First-principles data

According to r2SCAN, half-Heusler TaFeSb [F-43m] has a frequency of the lowest Γ-point optical mode (negative values denote imaginary frequencies) of 181.8 cm-1.

According to PBE, orthorhombic ordered Ta0.5Nb0.5P [Imm2] (biaxial ε_∥ = -1.6%, (001) plane) has a frequency of the lowest Γ-point optical mode (negative values denote imaginary frequencies) of 160.6 cm-1.

According to PBE, CuPt-ordered In2PAs [R3m] (+3% biaxial strain in the (0001) plane, other dimensions held) has a frequency of the lowest Γ-point optical mode (negative values denote imaginary frequencies) of 49.77 cm-1.

According to PBEsol, orthorhombic HfZrTi2N4 [Pmmm] has a frequency of the lowest Γ-point optical mode (negative values denote imaginary frequencies) of 129.0 cm-1.

At the PET-MAD-S 1.6 (machine-learned potential) level, InGaNAs [P3m1] shows a frequency of the lowest Γ-point optical mode (negative values denote imaginary frequencies) of 64.09 cm-1.

According to PBEsol, tetragonal HfTlAlBi2 [P-4m2] has a frequency of the lowest Γ-point optical mode (negative values denote imaginary frequencies) of 28.86 cm-1.

At the CHGNet 0.3.0 (machine-learned potential) level, rhombohedral LaSbSc2O6 [R32] shows a frequency of the lowest Γ-point optical mode (negative values denote imaginary frequencies) of -238.6 cm-1.

At the r2SCAN level, tetragonal TiCo2Al [P4/mmm] shows a frequency of the lowest Γ-point optical mode (negative values denote imaginary frequencies) of 200.9 cm-1.

At the PBEsol level, tetragonal KLaZrO4 [P4/nmm] (at the lattice parameters of KLaTiO4) shows a frequency of the lowest Γ-point optical mode (negative values denote imaginary frequencies) of 58.57 cm-1.

According to PET-OMat-S (machine-learned potential), trigonal Ni3Au2CuSn6 [P-3m1] has a frequency of the lowest Γ-point optical mode (negative values denote imaginary frequencies) of 42.70 cm-1.

At the SevenNet-0 (machine-learned potential) level, cubic MnFeCr4S8 [F-43m] (remark: not the ground state) shows a frequency of the lowest Γ-point optical mode (negative values denote imaginary frequencies) of 91.99 cm-1.

According to r2SCAN, WO3 [P-421m] (+1% uniaxial strain along [110]) has a frequency of the lowest Γ-point optical mode (negative values denote imaginary frequencies) of -41.23 cm-1.